Simulation summary

crystal  space group  case  method  remark  formation energy [eV per atom]  experimental value
RuI₃ (ruthenium(III) iodide)  R3̄  -  vdW-DF-cx  -  -0.54  RuI3 (phase not stated): formation enthalpy = -65.7 kJ/mol (298 K)
As₂In₃P  I4̄m2  -  HSE06  -  -0.35  -
AgI₄Li₃  Pc  -  PBEsol  -  -1.12  -
V2SnO6  P-31m  spins ferromagnetic  LDA  doubtful: it includes the strain energy of another functional's geometry  -2.50  -
AsCsP₂Zn₄  P4/mmm  -  HSE06  doubtful: it includes the strain energy of another functional's geometry  -0.37  -
Mn2Fe3Al4  P-3m1  -  mBEEF  doubtful: it includes the strain energy of another functional's geometry  -0.21  -
Zr4CoGa3  Pmm2  -  r²SCAN  -  -0.56  -
Co₂GeLa₂  R3̄m  -  LDA  -  -0.25  -
As₂Ga₄NP  P3m1  -  vdW-DF-C09  doubtful: it includes the strain energy of another functional's geometry  -0.23  -
Ag₅Zn₄  I4/mmm  -  BEEF-vdW  doubtful: it includes the strain energy of another functional's geometry  0.02  -
CoRuAg14  Cmmm  -  PBEsol  -  0.22  -
ordered MgSe₀.₁S₀.₁Te₀.₈  C222  -  r²SCAN  doubtful: it includes the strain energy of another functional's geometry  -1.14  -
Pd3Ni2AgIn2  R3m  -  BEEF-vdW  -  -0.18  -
Sn2Cd2S3Se  P4/mmm  -  MACE-MPA-0 (machine-learned potential)  -  -0.42  -
PdPtZr₂  P2₁/m  -  PBEsol  -  -0.90  -
LaZnGe2  P21/m  -  SOGGA  doubtful: it includes the strain energy of another functional's geometry  -0.61  -
Cd₂PbS₃  C2/c  -  r²SCAN-L  doubtful: it includes the strain energy of another functional's geometry  -0.70  -
Ca₄O₁₁Zr₄  Amm2  -  WC  doubtful: it includes the strain energy of another functional's geometry  -3.28  -
Sc2PtAl4Ge2  I4/mmm  -  PET-OMat-S (machine-learned potential)  -  -0.66  -
Pb2STe  C2/m  -  RPA@r²SCAN  -  -0.56  -
GeSc₂Te₄  I4̄m2  -  PBEsol  -  -0.81  -
Co₄NiPt₂Ru  R3̄m  -  PBEsol  -  0.19  -
Al₂CoTi₂  R3m  -  SevenNet-0 (machine-learned potential)  -  -0.29  -
LaGeTeO6  P312  -  RPA@r²SCAN  -  -1.99  -